When the etch step (*O)3SiF + HF(g) → (*O)2SiF2 + *OH (HF breaking the Si-O back bond, with a neighbouring group of the surface as the proton's relay) on OH-covered amorphous SiO₂ (4.1 nm⁻²) (reactant-state bonds at one Si centre: r(Si–F) = 1.59 Å, r(Si–O) = 1.60/1.63/1.63 Å, cell area = 1.45 nm²) is calculated with HSE06-D3(BJ)//r2SCAN+rVV10 (remark: not checked against measurements; one patch of a glass that a learned potential made; one site of one small amorphous model; the reference surface relaxed to a lower form; the surface is metastable, as it has a lower form), the energy of adsorption before the reaction step (negative if bound) is -0.59 eV, the reaction energy referenced to the separated reactants is -1.38 eV and the best-site reaction energy, ΔEr, with the separated reactants as the zero of energy is -1.54 eV.

When the aqueous cleavage of the Si-O bond of SiH(OSiH3)2-OSiH3 (a cluster model of hydrogen silsesquioxane) by water (helped by H3PO4) (explicit solvation by 3 further H2O, 1 mol dm⁻³ etchant, by an associative mechanism) is calculated with LC-ωPBE-D3(BJ)/SMD//B3LYP-D4 (remark: this method missed its lab check), the ΔGRC relative to isolated reactants (T = 25 °C) is 25.5 kJ mol⁻¹, the free energy of the Si–O bond-forming transition state TS1 relative to the isolated reactants at 25 °C is 70.6 kJ mol⁻¹, the relative Gibbs energy of the intermediate adduct (25 °C, separated reactants taken as zero) is 67.4 kJ mol⁻¹, the free energy at 25 °C of the transition state TS2 for Si–O cleavage with 2-fold H transfer relative to the reactants at infinite separation is 74.3 kJ mol⁻¹ and the relative free energy of the product complex (PC) at 25 °C, with the sum of the isolated reactants set to zero is 28.6 kJ mol⁻¹.

We ran r2SCAN ΔSCF on r2SCAN+rVV10 geometries on an N atom (in C9H17HfN2O3; bonded to 2 C and Hf, and to Hf of the surface; one of 2 alike) of the adsorbed product of the step O-Hf(C5H5)(NMe2)2* + O3 → O-Hf(NMe2)2(C5H5O3)* (earlier: HfCp(NMe2)3 binds at O-H and loses NMe2 as HNMe2) on hydroxylated monoclinic HfO2(-111), with 2.3 terminal OH and 2.3 bridging OH per nm² (coverage 0.76 per nm²) (remark: not checked against measurements; the product may have lower forms) and found that its N 1s core-level shift (CLS) from the N site with 2 C and one Hf as bonded neighbors in gas-phase Hf(C5H5)(NMe2)3 is 0.07 eV, its initial-state contribution to the N 1s core-level shift relative to N bonded to 2 C and Hf in gas-phase HfCp(NMe2)3 is 1.10 eV and its final-state component of the N 1s CLS vs N bonded to 2 C and Hf in HfCp(NMe2)3(g) is -1.03 eV.

We ran binary-encounter-Bethe (BEB) theory on Hartree-Fock orbitals with an ωB97M-V threshold on gaseous As(tBu) (name: (tert-butyl)arsenic) (remark: not checked against measurements) and found that its total electron-impact ionization cross section at the peak is 14.9 Å² and its E(σ_max) for electron-impact ionization is 68 eV.

When Lu-doped anatase TiO₂ with 2 Lu substituting for Ti and 1 oxygen vacancy per 8 formula units (lowest in energy of the arrangements tried, relaxed to σij = 0, P1 space group, ideal anatase frame with a ≤ b, one domain, fixed-strain response at 0 K) is calculated with DFT (LDA) (remark: the same calculation in r2SCAN+rVV10 missed its lab check; the anatase cell is probably only metastable; the anatase cell is partly reconstructed), the orientationally averaged static dielectric constant is 18.7, the total (electronic + ionic) dielectric constant along a is 15.6, the εb(0) is 20.8 and the static permittivity εc is 19.7.

We ran RPBE//rev-vdW-DF2 on the reaction Al(CH3CH(CH2)CH3)Cl* → AlCl* + CH3CH(CH2)CH3* on Al-terminated θ-CuAl2(001) (remark: this method puts whole depositions too far uphill) and found that its reaction energy for separately adsorbed reactants and products is 0.34 eV.

We ran RPBE//r2SCAN+rVV10 on the reaction O(surface) + F2(g) → 2 F(surface) + 1/2 O2(g) on amorphous Al₂O₃ with F (rearranged, 1.8 O replaced per nm², 2 F added per O removed) (surface area of 1.11 nm² per cell) (remark: not checked against measurements; a rebuilt layer, which a real surface needn't reach; one patch of a glass that a learned potential made) and found that its mean energy change of the reaction on going from zero to this coverage is -4.15 eV.

We ran r2SCAN+rVV10 on an unsupported (100) slab of rutile SnO₂ (space group P42/mnm) containing 6 cation layers (2×1 cell, with 1 × (O replaced by 2 Cl) on each face per 30 Å² cell) (remark: not checked against measurements) and found that its avg. cation Bader charge, cation layer no. 1 from surface, avg. of both faces is 2.40 e, its avg. cation Bader charge, cation layer no. 2 from surface, avg. of both faces is 2.59 e and its avg. cation Bader charge, cation layer no. 3 from surface, avg. of both faces is 2.60 e.

When the NbN/o-Hf₀.₅Zr₀.₅O₂/NbN stack in short circuit ((001)-oriented Pca2_1 film, N-terminated (111) electrodes) (film thickness 8 cation planes, ordered cation arrangement, misfit strain taken up by rock-salt NbN, sharp interfaces, no domain walls, P measured from cubic fluorite) is calculated with r2SCAN+rVV10 (remark: not checked against measurements), the average out-of-plane polar cation–anion displacement in the bulk is 0.29 Å.

We ran HSE06 (relaxed in HSE06) on one extra H2O molecule (intact or dissociated into two OH groups) in low-density a-InGaZnO₄ (5.53 g/cm³) (at a site beside a void where it rests at charge 0 as two hydroxyls, with O bonded to Ga at 1.94 Å, In at 2.27 Å, and O bonded to Zn at 1.94 Å, In at 2.09 Å, Fermi level at the conduction band minimum, against water vapour) (remark: a learned potential made the glass; not checked against measurements, and a related check on crystals missed; without dispersion; one site in one model) and found that its E_form, charge state 0 is -1.39 eV.

When the gas-phase dissociative ionization e⁻ + CH2NHMe → MeN=CH2 + H⁺ + 2 e⁻ (parent molecule: methylaminomethyl radical) is calculated with CCSD(T)//ωB97X-D3(BJ) (remark: not checked against measurements), the reaction threshold energy from thermochemistry at 0 K is 15.03 eV.

We ran B2GP-PLYP-D3(BJ)//ωB97X-D3(BJ) on the gas-phase DEA reaction HfCl₃(OCH₂CF₃) + e⁻ → HfCl₂(OCH₂CF₃)⁻ + Cl (remark: not checked against measurements) and found that its reaction threshold energy from thermochemistry at 0 K is 4.10 eV.

When ferroelectric orthorhombic (Pca2_1) HfO₂ with 1.56% uncompensated oxygen vacancies (per O site) ((111) film, ε_biaxial = +2%, Hf₃₂O₆₃ per cell) is calculated with r2SCAN+rVV10, the crystal volume per cation-sublattice site is 33.81 Å3, the avg. polar displacement of anions vs. ideal fluorite lattice sites is 0.274 Å and the average in-plane stress (positive = tensile, negative = compressive) is 6.9 GPa.

When the reaction RhCp(CO)2(g) + SiHCl3(g) + 3/2 H2(g) → RhSi(s) + CpH(g) + 2 CO(g) + 3 HCl(g) is calculated with r2SCAN+rVV10//rev-vdW-DF2 (remark: this method missed its lab check, putting depositions too far uphill), the reaction energy (electronic) is 2.12 eV, the Gibbs free energy of reaction at 200 °C and 1 bar partial pressure of each gas is 0.37 eV, the Gibbs free energy of reaction at 300 °C and 1 bar partial pressure of each gas is 0.02 eV and the Gibbs free energy of reaction at 400 °C and 1 bar partial pressure of each gas is -0.33 eV.

We ran DD-RSH-CAM on the Ga_Si defect in α-silicon nitride (at the 6c position, 4 × N at ⟨d⟩ = 1.73 Å) (remark: a lower state may be missing; this method missed its lab check) and found that its acceptor ionization energy (-1/0) is 1.45 eV and its (-1/0) charge transition level below the CBM is 5.80 eV.

When the gas-phase dissociative electron attachment e⁻ + InH2(OMe) → InH(OMe) + H⁻ is calculated with B2GP-PLYP-D3(BJ)//ωB97X-D3(BJ) (remark: not checked against measurements), the reaction threshold energy from thermochemistry at 0 K is 2.34 eV.

When the reaction P2(g) → P2* (adsorption of a growth species) on clean GaP(001)-2×4 with mixed dimers (in-plane supercell area of 2.36 nm²) is calculated with r2SCAN+rVV10 (remark: a bond of the slab itself opens; its k-points omit Γ, so the gap may be too wide), the calculated gap of the thin slab with its surface states (before adsorption) is 1.48 eV and the calculated gap of the thin slab with its surface states (with the molecule adsorbed) is 1.41 eV.

We ran r2SCAN on PBEsol geometries on Sb_Mo at the 1/2⟨111⟩ screw dislocation in molybdenum [Im3̄m, No. 229] (1/2⟨111⟩ dislocation, line along ⟨111⟩, one defect every 8.1 Å along the dislocation) (remark: this method missed its lab check in other metals) and found that its binding energy to the dislocation (positive = attractive) is 0.68 eV.

When the removal of one surface atom as SiCl(g) on originally adsorbate-free Si(100) with buckled dimer rows in p(2×2) order, with 3.4 HCl nm⁻² added by adsorption (surface area of 1.18 nm² per cell) is calculated with HSE06//r2SCAN+rVV10 (remark: not checked against measurements; an upper bound), the energy cost of removal at the easiest site found, with any ligands abstracted from the surface is 6.12 eV.

We ran r2SCAN on r2SCAN+rVV10 geometries on a surface Al atom (bonded to 3 Al, and to 2 F of the adsorbate; 1.3 Å above the adsorbate-free surface's top heavy atom) beside the adsorbed product of the step MoF6 → MoF5* + F* on bare Al(111) surface (coverage 0.91 × 10¹⁴ cm⁻²) (remark: the product may have lower forms) and found that its Bader effective charge of aluminum in the ground state is 1.08 e and its Bader charge on Al in the core-hole state, including the charge of the hole is 0.50 e.

When N on O's site next to a vacancy of O in monoclinic ZrO2 [P21/c] (charge 0, spin 1/2, on the O site with 4 Zr at a mean 2.21 Å and the O site with 3 Zr at a mean 2.09 Å, about C1 symmetry, nucleus: Zr with 5 O at 2.06 to 2.29 Å and 1 N at 2.09 Å, 3.48 Å from the atom with the most spin) is calculated with r2SCAN on HSE06 geometries (remark: hardly checked against measurements for such a metal; the orbital term is left out, and may be large; the isotropic part lacks core polarization; in a test radical the isotropic part was over 25% off the all-electron value), the Zr-91 spin-dipolar hyperfine constant A_dip (A∥ = A_iso + 2A_dip) is -8.63 MHz.

We ran PBE0-D3(BJ) on the gas-phase reaction PH2(OEt) → PH2 + OEt (remark: not checked against measurements) and found that its bond dissociation enthalpy, ΔH_298 is 312.4 kJ mol⁻¹ and its reaction entropy ΔSr (298 K, 1 bar) is 179 J/(mol K).

We ran r2SCAN+rVV10 on initially bare Cu(110), after adsorbing 5.6 F per nm² (0.72 nm² cell) (remark: this method missed its lab check on level shifts) and found that its electronic work function is 6.49 eV and its work-function difference, modified minus unmodified surface is 1.95 eV.

When the Bᵢ defect in hexagonal germanium dioxide is calculated with DFT-HSE06 (remark: a lower state may be missing; this method missed its lab check), the highest stable charge state is 3 e and the lowest charge state that is stable is -1 e.